Computed values

bare TiN(100), dicarbonyl(cyclopentadienyl)(ethyl)ruthenium adsorbed on a full inhibitor layer of acetylacetone (enol) (bound by Hacac → C5H7O2* + ½ H2; 3.4 per nm²), 1.78 nm² cell by r2SCAN+rVV10 (remark: its electronic state is in doubt) -> shortest H(molecule)–H(inhibitor) distance 2.13 Å, precursor Ru height above the top non-hydrogen atom of the undisturbed layer 3.3 Å, Bader charge of the adsorbate -0.02 e
amorphous HfO2 with 6.7 OH per nm², trichloro(cyclopentadienyl)hafnium adsorbed on a full inhibitor layer of aniline (bound by aniline + OH* → C6H6N* + H2O; 4.2 per nm²), less one molecule per cell,, 1.19 nm² cell by transition-state theory on rev-vdW-DF2//r2SCAN+rVV10 (remark: not checked against measurements; one patch of a glass that a learned potential made; with estimated vibrations) -> Arrhenius activation energy for molecular desorption (250 °C) 0.52 eV, log10(k$_{des}$/s⁻¹) for molecular desorption at 150 °C 11.5, log10(k$_{des}$/s⁻¹) for molecular desorption at 250 °C 12.7